Computed values

* Hf2ZrNb2N5 (R-3m), -2% biaxial strain in the (0001) plane: DFT (PBE) lattice constant a 3.111 Å, lattice constant c 39.89 Å, density 10.49 g/cm³, mean distance to the nearest neighbour 2.224 Å, shortest distance from N to its first shell of neighbours 2.211 Å, longest distance from N to its first shell of neighbours 2.302 Å
* V2Re3CoGa2 (R3m), in the unit cell of V2Mn3CoGa2: DFT (PBEsol) density of states within about 0.2 eV of the Fermi level 0.576 states/eV per atom
* In3AlP3As (Pmmm): DFT-LDA density of states within about 0.2 eV of the Fermi level 0.513 states/eV per atom
* ordered HfS1.4Se0.6 (P3m1): PBE+D3(BJ) volume 22 Å³/atom